Computed values

1. θ-Al2O3, oxygen vacancy next to a gallium dopant on an aluminum site, -1 charge state, total spin 1/2, 4-coordinate Al site (average Al–O distance 1.77 Å) and 3-coordinate O site (average O–Al distance 1.79 Å), approximate point group C1: HSE06 sum of Al atomic spin populations 0.51 electrons, sum of Ga atomic spin populations 0.17 electrons, sum of O atomic spin populations 0.33 electrons